| crystal | symmetry | functional | remark | highest optical phonon frequency at Γ [1/cm] |
|---|---|---|---|---|
| Sn₂AlBiO₆ | Fm3̄m, cubic | SevenNet-l3i5 (machine-learned potential) | without LO-TO splitting | 680 |
| WMo₂Si₆ | C222, orthorhombic | PET-MAD-S 1.6 (machine-learned potential) | without LO-TO splitting | 417 |